initially bare Mo(110), then modified (added H: 21.5 per nm²), recoil ejection of MoH from the surface, kick along the outward normal to the group MoH as a whole with ligands that it shared with its neighbours, which has 10 Mo-Mo, 3 Mo-H and 1 H-Mo bonds to the surface and whose Mo lies 1.17 Å below the highest atom, 0.84 nm² cell at 0 K; r²SCAN molecular dynamics (remark: not checked against measurements); estimated kinetic energy remaining in the outward motion of Mo once free of the surface, given a recoil of 10.29 eV: 0.34 eV; estimated kinetic energy remaining in the outward motion of Mo once free of the surface, given a recoil of 11.04 eV: 1.16 eV; estimated asymptotic outward kinetic energy of MoH for an initial recoil energy of 12.99 eV: 2.70 eV